ordered NbAs₀.₅P₀.₅ in Imm2, no. 44 (uniaxial strain ∥ [010]: -1.5%) was studied in GGA-PBEsol (remark: doubtful), where its electronic DOS in a window of about ±0.2 eV centered on the Fermi energy equals 0.173 states/eV per atom.
Cd₃In₂Ge₃C₂ in P6̄m2, no. 187 (at 3 GPa) was studied in r²SCAN, where its electronic DOS in a window of about ±0.2 eV centered on the Fermi energy equals 0.386 states/eV per atom.
Within r²SCAN, ordered TaSi₀.₇₅Ge₀.₂₅ in Pmmm, no. 47 is found to have an electronic DOS in a window of about ±0.2 eV centered on the Fermi energy of 0.408 states/eV per atom.
TiCu in R3̄m, no. 166 was studied in GGA-PBE, where its electronic DOS in a window of about ±0.2 eV centered on the Fermi energy equals 1.213 states/eV per atom and its ⟨vF⟩ equals 3.189 10⁵ m/s.
IrNiCu₂ in Cm, no. 8 was studied in r²SCAN, where its electronic DOS in a window of about ±0.2 eV centered on the Fermi energy equals 1.010 states/eV per atom and its ⟨vF⟩ equals 2.508 10⁵ m/s.
Within GGA-PBEsol, VMoSi₂ in Pmmm, no. 47 is found to have an electronic DOS in a window of about ±0.2 eV centered on the Fermi energy of 0.707 states/eV per atom and a ⟨vF⟩ of 4.812 10⁵ m/s.
W₂In₂BC in Amm2, no. 38 was studied in LAK, where its electronic DOS in a window of about ±0.2 eV centered on the Fermi energy equals 0.403 states/eV per atom.
PtNiSi₂ in Pmn2₁, no. 31 ((100) plane strained biaxially by -1.6%) was studied in r²SCAN, where its electronic DOS in a window of about ±0.2 eV centered on the Fermi energy equals 0.248 states/eV per atom.
Within GGA-PBE, AuIn₈Sb in C222, no. 21 is found to have an electronic DOS in a window of about ±0.2 eV centered on the Fermi energy of 0.478 states/eV per atom.
TaWC₂ in Pmm2, no. 25 was studied in AM05, where its electronic DOS in a window of about ±0.2 eV centered on the Fermi energy equals 0.626 states/eV per atom and its ⟨vF⟩ equals 3.654 10⁵ m/s.
Within GGA-PBE, YCo₂Ge₂ in I4/mmm, no. 139 is found to have an electronic DOS in a window of about ±0.2 eV centered on the Fermi energy of 0.672 states/eV per atom.
Within GGA-PBE, a free-standing 2D crystal of WHfTe₄ (in the WMoTe₄ lattice) is found to have an electronic DOS in a window of about ±0.2 eV centered on the Fermi energy of 0.661 states/eV per atom.
Within revPBE, Pt2CuAl6 in I4/mmm (-0.75% biaxial strain in the (001) plane) is found to have an electronic DOS in a window of about ±0.2 eV centered on the Fermi energy of 0.361 states/eV per atom.
BiTe in Fm3̄m, no. 225 was studied in PW91, where its electronic DOS in a window of about ±0.2 eV centered on the Fermi energy equals 0.804 states/eV per atom and its ⟨vF⟩ equals 11.74 10⁵ m/s.
Within WC, a free-standing 2D crystal of ordered W₀.₅Mo₀.₅Te₂ is found to have an electronic DOS in a window of about ±0.2 eV centered on the Fermi energy of 0.217 states/eV per atom.
Within GGA-PBE, Mo₂CoNi in P2/m, no. 10 (in the Fe₂CoNi lattice) is found to have an electronic DOS in a window of about ±0.2 eV centered on the Fermi energy of 1.074 states/eV per atom and a ⟨vF⟩ of 3.009 10⁵ m/s.
Pt2Ni2SiGe3 in Pm (+3% biaxial strain in the (001) plane, other dimensions held) was studied in GGA-PBEsol, where its electronic DOS in a window of about ±0.2 eV centered on the Fermi energy equals 0.343 states/eV per atom, its E_strain equals 27.79 meV atom⁻¹ and its average in-plane stress (tensile positive) equals 9.731 GPa.
Within LDA, S-phase MgCuAl₂ is found to have an electronic DOS in a window of about ±0.2 eV centered on the Fermi energy of 0.275 states/eV per atom.
Within LDA, CoPb in Pm3̄m, no. 221 is found to have an electronic DOS in a window of about ±0.2 eV centered on the Fermi energy of 1.086 states/eV per atom, a ⟨vF⟩ of 2.795 10⁵ m/s, a spin polarisation of the electronic states near the Fermi level of -47.83 % and a largest local spin magnetic moment μ_spin of 0.789 Bohr magnetons.
Sr₂TiNbO₆ in P4/mmm, no. 123 ((001) plane strained biaxially by -3%) was studied in r²SCAN, where its electronic DOS in a window of about ±0.2 eV centered on the Fermi energy equals 0.193 states/eV per atom.
W₂MoGeSi₅ in Cm, no. 8 was studied in GGA-PBE, where its electronic DOS in a window of about ±0.2 eV centered on the Fermi energy equals 0.110 states/eV per atom.
Within revPBE, V2CSi in R-3m is found to have an electronic DOS in a window of about ±0.2 eV centered on the Fermi energy of 1.034 states/eV per atom and a ⟨vF⟩ of 2.757 10⁵ m/s.
Within GGA-PBE, AuCu3-type ScIn₃ in Pm3̄m, no. 221 ((111) plane strained biaxially by -0.5%) (remark: doubtful) is found to have an electronic DOS in a window of about ±0.2 eV centered on the Fermi energy of 0.520 states/eV per atom and a ⟨vF⟩ of 5.699 10⁵ m/s.
Within LDA, Al₂Se₂Te in R3̄m, no. 166 is found to have an electronic DOS in a window of about ±0.2 eV centered on the Fermi energy of 0.189 states/eV per atom.
A15 V3Ge in Pm-3n (+3% uniaxial strain along [111], other dimensions held) was studied in AM05, where its electronic DOS in a window of about ±0.2 eV centered on the Fermi energy equals 1.513 states/eV per atom.
FeCoPtNi in Pmmm, no. 47 (uniaxial strain ∥ [010]: -1%) was studied in GGA-PBEsol, where its electronic DOS in a window of about ±0.2 eV centered on the Fermi energy equals 0.715 states/eV per atom, its spin polarisation of the electronic states near the Fermi level equals -40.54 %, its largest local spin magnetic moment μ_spin equals 2.838 Bohr magnetons, its E_strain equals 0.675 meV atom⁻¹ and its uniaxial stress (tension positive) equals -1.718 GPa.
Within GGA-PBEsol, Cr₂NCl in P3m1, no. 156 (remark: doubtful) is found to have an electronic DOS in a window of about ±0.2 eV centered on the Fermi energy of 1.071 states/eV per atom and a ⟨vF⟩ of 1.430 10⁵ m/s.
Within GGA-PBE, CoPtPd₂Si₄ in Pm, no. 6 (uniaxial strain ∥ [010]: +2%) is found to have an electronic DOS in a window of about ±0.2 eV centered on the Fermi energy of 0.255 states/eV per atom.
Within LDA, NbWMo₂ in P2/m, no. 10 is found to have an electronic DOS in a window of about ±0.2 eV centered on the Fermi energy of 0.463 states/eV per atom and a ⟨vF⟩ of 7.541 10⁵ m/s.
NbMo₂S₃Se₃ in P3m1, no. 156 ((0001) plane strained biaxially by +1.5%) was studied in LDA, where its electronic DOS in a window of about ±0.2 eV centered on the Fermi energy equals 0.303 states/eV per atom.
Within GGA-PBE, RuAg in P4/mmm, no. 123 is found to have an electronic DOS in a window of about ±0.2 eV centered on the Fermi energy of 1.348 states/eV per atom, a ⟨vF⟩ of 3.755 10⁵ m/s and a spin polarisation of the electronic states near the Fermi level of 5.52 %.
TiRu in Pm-3m (on the lattice of HfRu) was studied in AM05, where its electronic DOS in a window of about ±0.2 eV centered on the Fermi energy equals 0.267 states/eV per atom, its ⟨vF⟩ equals 6.170 10⁵ m/s, its G_VRH equals 73.54 GPa, its E_VRH equals 181.0 GPa, its elastic stiffness constant C11 equals 266.3 GPa and its elastic stiffness constant C12 equals 35.04 GPa.